Simulation summary

crystal, symmetry, method, result
Sc(NO3)3, P21/c, r²SCAN+rVV10, C44 12.8 GPa; C55 9.9 GPa; C66 20.2 GPa; C15 3.0 GPa; C25 -5.6 GPa; C35 1.4 GPa
orthorhombic LaYSe3, "Pnma, No. 62", r²SCAN+rVV10, C11 93.3 GPa; C12 54.5 GPa; C13 56.1 GPa; C22 132 GPa; C23 50.5 GPa; C33 96.0 GPa
hexagonal TiPdSn, "P63/mmc, No. 194", r²SCAN, EFG tensor eigenvalue V_zz for Ti -4.32 ×10²¹ V/m²; EFG asymmetry (Ti) 0.11; magnitude of C_Q(Ti) 25.8 MHz; highest nuclear quadrupole resonance frequency of titanium 5.53 MHz; EFG tensor eigenvalue V_zz for Pd 1.88 ×10²¹ V/m²; EFG asymmetry (Pd) 0.01
PdGeSbO6, C2/c, HSE, calculated band gap E_g 1.63 eV
triclinic Li4ReO5, "P-1, No. 2", r²SCAN, EFG tensor eigenvalue V_zz for Re -7.00 ×10²¹ V/m²; EFG asymmetry (Re) 0.69; magnitude of C_Q(Re) 328 MHz; highest nuclear quadrupole resonance frequency of rhenium 91.4 MHz
cubic Cs2KRhI6, "Fm-3m, No. 225", HSE, calculated minimum direct energy gap 1.95 eV; calculated E_gap with SO coupling 1.76 eV; calculated E_g^dir (with SOC) 1.89 eV
orthorhombic Ag2FeSnSe4, "Pmn21, No. 31", r²SCAN+rVV10, EFG tensor eigenvalue V_zz for Ag -3.80 ×10²¹ V/m²; EFG asymmetry (Ag) 0.17; EFG tensor eigenvalue V_zz for Fe -12.3 ×10²¹ V/m²; EFG asymmetry (Fe) 0.30; EFG tensor eigenvalue V_zz for Sn 1.81 ×10²¹ V/m²; EFG asymmetry (Sn) 0.45
orthorhombic ordered TaW1.5Mo0.5, "Cmmm, No. 65", r²SCAN, volume-normalized absorption cross section of a small nanosphere in water (400–700 nm) 12 μm²/μm³; volume-normalized absorption cross section of a small nanosphere in water (700–1350 nm) 4.3 μm²/μm³